Q: What does r²SCAN give for an Y_{Si} center in Si (silicon) (defect charge of +1) (remark: such values missed their lab check; one k-point can split like atoms by about 0.3 eV; the frozen core may make Si's shifts 10 to 20% too large)?
A: The initial-state Si 2p core-level binding energy shift relative to the pristine crystal for an atom 4.3 Å from the defect center is 0.30 eV.